First-principles data

[r2SCAN] Sr4PbS5(110) surface (space group I4/m, #87), 6.7 Å film: surface energy γ = 0.7 J m⁻²
[r2SCAN] Mg2Pb3S4Se(11-20) surface (space group R-3m, #166), 6.0 Å film: surface energy γ = 0.6 J m⁻²
[HSE06] NbW4Mo (space group Cmm2), (010) surface, 13.4 Å film (remark: doubtful: it includes the strain energy of another functional's geometry): surface energy γ = 3.5 J m⁻²
[HSE12] Pt3Al2(0001) surface (space group P63/mmc, #194), 19.4 Å film (remark: doubtful: it includes the strain energy of another functional's geometry): surface energy γ = 1.2 J m⁻²
[PET-OMAD-S (machine-learned potential)] Mg4Pt3(0001) surface (space group R-3m, #166), 21.2 Å film: surface energy γ = 0.9 J m⁻²
[r2SCAN] AgIn(10-10) surface (space group P6/mmm, #191), 13.1 Å film: surface energy γ = 0.5 J m⁻²
[PBEsol] Zr5RhZn4(110) surface (space group P4/mmm, #123), 9.4 Å film: surface energy γ = 1.9 J m⁻²
[r2SCAN+D3(BJ)-ATM] Sr2Sn3O8(110) surface (space group C2/m, #12), 11.1 Å film (remark: doubtful: it includes the strain energy of another functional's geometry): surface energy γ = 1.2 J m⁻²
[BEEF-vdW] PtSbSe(010) surface (space group Pmn21, #31), 15.5 Å film (remark: doubtful: it includes the strain energy of another functional's geometry): surface energy γ = 1.2 J m⁻²
[PET-OMat-S (machine-learned potential)] Pd8Zn2Sb (space group C2/m), (110) surface, 7.7 Å film: surface energy γ = 1.3 J m⁻²
[optB88-vdW] HfNbMn2(110) surface (space group Fm-3m, #225), 8.7 Å film (remark: doubtful: it includes the strain energy of another functional's geometry): surface energy γ = 2.6 J m⁻²
[PBEsol] Sc2Rh6B(111) surface (space group Fm-3m, #225), 9.1 Å film: surface energy γ = 2.4 J m⁻²
[PET-OMat-S (machine-learned potential)] Mg2Rh3In(100) surface (space group Cmmm, #65), 11.0 Å film: surface energy γ = 1.4 J m⁻²
[r2SCAN] Ge4C(110) surface (space group C2/m, #12), 3.6 Å film: surface energy γ = 0.8 J m⁻²
[PBEsol] B2 ScAg(110) surface (space group Pm-3m, #221), 9.6 Å film: surface energy γ = 1.3 J m⁻²
[r2SCAN+rVV10] V3C2(010) surface (space group Cmcm, #63), 13.9 Å film: surface energy γ = 4.3 J m⁻²
[r2SCAN+D3(BJ)] Hf3IrAl3Si2(10-10) surface (space group P-62m, #189), 5.7 Å film: surface energy γ = 1.9 J m⁻²
[PBEsol] Ru3RhAl4 (space group I4/mmm), (100) surface, 4.2 Å film: surface energy γ = 2.6 J m⁻²
[PBEsol] Ru5Pt4 (space group I4/mmm), (001) surface, 3.8 Å film: surface energy γ = 2.8 J m⁻²
[SevenNet-l3i5 (machine-learned potential)] LaNiSiN(100) surface (space group P4/nmm, #129), 9.5 Å film: surface energy γ = 1.0 J m⁻²
[r2SCAN+rVV10+SOC] Tl2Cu2HfSe4 (space group C2/m), (010) surface, 5.8 Å film (remark: doubtful: it includes the strain energy of another functional's geometry): surface energy γ = 0.6 J m⁻²
[rSCAN] Mg2Si (space group Fm-3m), (311) surface, 11.4 Å film (remark: doubtful: it includes the strain energy of another functional's geometry): surface energy γ = 1.3 J m⁻²
[PBEsol] TiZn(101) surface (space group P4/mmm, #123), 18.0 Å film: surface energy γ = 2.0 J m⁻²
[HSE06] Ca2PdIn(110) surface (space group P4/mmm, #123), 9.9 Å film (remark: doubtful: it includes the strain energy of another functional's geometry): surface energy γ = 0.6 J m⁻²